When Ge-doped monoclinic ZrO2 (P21/c) with 6.25% of cation sites substituted (in-plane cell vectors of the polar phase's (111) plane scaled by 0% biaxial strain, own orientation of lowest energy, one special quasi-random Zr30Ge2O64 cell) is calculated with r2SCAN+rVV10 (remark: the monoclinic phase is strongly distorted), the mean Bader charge on Ge atoms is 2.51 e, the mean Bader charge on Zr atoms is 2.69 e and the mean Bader charge on O atoms is -1.34 e.